* HfO2 (space group Pca21), N on O's site, on the O site with 3 Hf neighbours at a mean 2.10 Å, net spin 0 μB at charge +3 and 1 μB at charge +2: HSE06 + one-dimensional multiphonon theory (remark: it has rearranged away from the named sites; a lower electronic state was found; the carrier changes its orbital on the way; one vibration describes it poorly; such values missed their lab check badly, and real capture can be far faster) direct MPE hole capture cross section at 300 K (initial charge +2) 8.8e-21 cm², direct MPE hole capture cross section at 150 K (initial charge +2) 1.1e-23 cm², direct MPE hole capture cross section at 450 K (initial charge +2) 1.9e-19 cm², hole capture coefficient C_p at 300 K by direct multiphonon capture, initial charge state +2 5.5e-14 cm³/s, activation energy of the hole capture cross section near 300 K for charge state +2 0.22 eV
* rutile SnO2 (space group P42/mnm, tetragonal), missing Sn atom (V_Sn), net spin 1 μB at charge -3 and 0 μB at charge -4: DD-r2SCAN + one-dimensional multiphonon theory with HSE06 coupling (remark: an unsure charge correction; the carrier changes its orbital on the way; such values missed their lab check badly, and real capture can be far faster) direct nonradiative multiphonon electron capture cross section at T = 300 K, initial charge state -3 3.5e-20 cm²
* alpha-Al2O3 (space group R-3c, rhombohedral), interstitial Cu atom (Cu_i), net spin 1 μB at charge 0 and 0 μB at charge -1, in a metastable form at charge -1: HISS + one-dimensional multiphonon theory with HSE06 coupling (remark: one charge is never the lowest (negative U); one vibration describes it poorly; near or past the s-wave limit, so it only shows fast capture; such values missed their lab check badly, and real capture can be far faster) direct nonradiative multiphonon electron capture cross section at T = 300 K, initial charge state 0 1.9e-13 cm²
* InGaZnO4 (space group P2/m), W on In's site next to a vacancy of Ga, with its cations ordered, on the In site with 6 O neighbours at a mean 2.19 Å, net spin 0 μB at charge 0 and 1 μB at charge -1, in a metastable form at charge 0: DD-r2SCAN + one-dimensional multiphonon theory with HSE06 coupling (remark: the same atoms are lower as another defect; such values missed their lab check badly, and real capture can be far faster) direct nonradiative multiphonon electron capture cross section at T = 300 K, initial charge state 0 4.9e-15 cm²
* β-Si3N4, H-H pair (H_i–H_i), net spin 1 μB at charge -1 and 0 μB at charge -2, in a metastable form at charge -1: r2SCAN + one-dimensional multiphonon theory with HSE06 coupling (remark: one charge is never the lowest (negative U); the pair isn't bound at some charges; such values missed their lab check badly, and real capture can be far faster) direct nonradiative multiphonon electron capture cross section at T = 300 K, initial charge state -1 1e-20 cm²
* 3C-SiC (space group F-43m), Si on C's site, net spin 1 μB at charge +1 and 0 μB at charge 0: r2SCAN + one-dimensional multiphonon theory with HSE06 coupling (remark: other routes probably dominate; such values missed their lab check badly, and real capture can be far faster) direct nonradiative multiphonon electron capture cross section at T = 300 K, initial charge state +1 1.5e-22 cm²
* cubic Y2O3 (space group Ia-3, cubic), Zn incorporated on the Y sublattice (Zn_Y), on the Y site with 6 O neighbours at a mean 2.28 Å, net spin 1 μB at charge -2 and 0 μB at charge -3: DD-r2SCAN + one-dimensional multiphonon theory with HSE06 coupling (remark: it has rearranged away from the named sites; one charge is never the lowest (negative U); such values missed their lab check badly, and real capture can be far faster) direct nonradiative multiphonon electron capture cross section at T = 300 K, initial charge state -2 1.7e-18 cm²